Compound; Space group; Case; Functional; E_form [eV]
In3AlN4; Pmm2; neutral Al vacancy, 32-atom cell, from the pure elements; r2SCAN+D3(BJ); 9.30
La2HfZrO7; Imma; neutral Hf vacancy, 44-atom cell, from the pure elements; DFT-r2SCAN; 18.13